Simulation summary

Ni(SO4)2 (C2/m) / r²SCAN+U+rVV10 shifted to the HSE06 gap / 589 nm absorption coefficient due to k-conserving transitions 34 per μm
Au2(SeO3)2(SeO4) (Cmc21), gold-site cobalt / r²SCAN+rVV10 with HSE06 band edges / trap depth Ec − Et (−/0) 0.24 eV
Sr2IrSi3 (Fmmm), 193Ir Mössbauer spectrum / r²SCAN / quadrupole splitting ΔEQ of Ir 5.00 mm/s / electric field gradient (EFG) Vzz at iridium nuclei 32.4 ×10²¹ V/m² / asymmetry parameter η of the Ir EFG tensor 0.02
Pd2Pt8Cu (C2/m) / r²SCAN / asymmetry parameter η of the Pd EFG tensor 0.71
BaIrIn4 (Pmma) / r²SCAN with spin–orbit coupling (remark: The undoped crystal's own electrons and holes change the coefficient by 10 μV/K or more up to 10²⁰ per cm³ at 300 K, up to 10²¹ at 600 K and up to 10²¹ at 900 K, and the second set's often at heavier doping and lower temperature too. Those values hang on the overlap, and on giving electrons and holes the same relaxation time. HSE06 gives these bands no gap) / Seebeck tensor component Scc at 300 K without doping 5 μV/K
AgAu3 (P63/mmc), 197Au nuclear gamma resonance (NGR) spectrum / r²SCAN / quadrupole splitting ΔEQ of Au -0.43 mm/s / electric field gradient (EFG) Vzz at gold nuclei -3.96 ×10²¹ V/m² / asymmetry parameter η of the Au EFG tensor 0.29
ordered GeTe0.5Se0.5 (R3m), tellurium self-interstitial / r²SCAN+rVV10 with HSE06 band edges (remark: further charges may be stable) / trap level Et − Ev (−/0) 0.01 eV / trap depth Ec − Et (−/0) 0.44 eV / trap level Et − Ev (2−/−) 0.04 eV / trap depth Ec − Et (2−/−) 0.41 eV
LaHfNbIr2 (I-4m2) / r²SCAN / electric field gradient (EFG) Vzz at hafnium nuclei 27.4 ×10²¹ V/m²
Ca2LaIrO6 (P21/c), 193Ir nuclear gamma resonance (NGR) spectrum / r²SCAN / isomer shift at Ir nuclei with respect to a metallic Ir absorber -0.12 mm/s / quadrupole splitting ΔEQ of Ir 4.01 mm/s / electric field gradient (EFG) Vzz at iridium nuclei 25.9 ×10²¹ V/m² / asymmetry parameter η of the Ir EFG tensor 0.16
amorphous AlN on monolayer MoS2 / r²SCAN with hybrid band edges (remark: a learned potential made the glass; this method failed its lab check) / ΔEv (hole barrier) 0.282 eV
ErIr3B2 (P6/mmm), 193Ir Mössbauer spectrum / r²SCAN / quadrupole splitting ΔEQ of Ir 2.72 mm/s / electric field gradient (EFG) Vzz at iridium nuclei 17.0 ×10²¹ V/m² / asymmetry parameter η of the Ir EFG tensor 0.49
Co3RuIr4 (P4/mmm) / r²SCAN / electric field gradient (EFG) Vzz at ruthenium nuclei -1.41 ×10²¹ V/m² / absolute value of the nuclear quadrupole coupling constant of ruthenium 15.7 MHz / highest pure quadrupole resonance frequency of ruthenium 4.70 MHz
RbSrVBr6 (P-31c) / r²SCAN with spin–orbit coupling / MAE per unit volume -0.18 MJ/m³ / magnetic anisotropy energy (MAE) -0.36 meV per magnetic atom
barium magnesium fluoride (Cmc21), magnesium-site iron / HSE06 / trap level Et − Ev (3−/−) 8.74 eV / trap depth Ec − Et (3−/−) 0.58 eV
Cr2Rh6Ir (C2/m), 193Ir nuclear gamma resonance (NGR) spectrum / r²SCAN / quadrupole splitting ΔEQ of Ir -1.11 mm/s / electric field gradient (EFG) Vzz at iridium nuclei -7.20 ×10²¹ V/m² / asymmetry parameter η of the Ir EFG tensor 0.16
TiNbPd6 (P4/mmm) / r²SCAN with spin–orbit coupling / orbital contribution to the Ti magnetic moment with spins oriented along the c axis 0.006 μB